Computed values

compound; space group; system; theory; remark; result
α-quartz GeO2; P3121; aluminum-on-germanium substitution (AlGe), charge +1, spin 1, about C2 symmetry, nucleus: Ge with 4 O at 1.73 to 1.76 Å, 4.02 Å from the atom with the most spin, mean of 2 alike; HSE06; -; "⁷³Ge quadrupolar coupling constant -16.6 MHz; EFG asymmetry (Vxx − Vyy)/Vzz 0.55; Voronoi spin population of the atom 0.000 electrons"
wurtzite AlN; P63mc; germanium–beryllium complex (GeAl–BeAl), charge +1, spin 1/2, about C1 symmetry, nucleus: Ge with 4 N at 1.87 to 1.88 Å, part of the defect, 3.75 Å from the atom with the most spin; DD-PBE0 on HSE06 geometries; the sign means little, as η is near 1; ⁷³Ge quadrupolar coupling constant -10.5 MHz
α-Al2O3; -; germanium–carbon complex (GeAl–CO), charge 0, spin 1/2, about C1 symmetry, nucleus: Ge with 1 C at 1.83 Å and 5 O at 1.88 to 2.09 Å, part of the defect, 1.83 Å from the atom with the most spin; HSE06; -; "⁷³Ge quadrupolar coupling constant 81.9 MHz; EFG asymmetry (Vxx − Vyy)/Vzz 0.22; Voronoi spin population of the atom 0.011 electrons; l = 0 projected spin population in the atom's PAW sphere -0.008 electrons; p-orbital spin population in the atom's PAW sphere -0.001 electrons; d contribution to the site's PAW-sphere spin magnetisation 0.009 electrons"
hexagonal La2O3; P-3m1; Ge on La's site next to interstitial O, charge +2, spin 1/2, about C1 symmetry, nucleus: Ge with 4 O at 1.76 to 1.81 Å, part of the defect, 2.79 Å from the atom with the most spin; r²SCAN on HSE06 geometries; -; "⁷³Ge quadrupolar coupling constant -35.8 MHz; Voronoi spin population of the atom -0.002 electrons"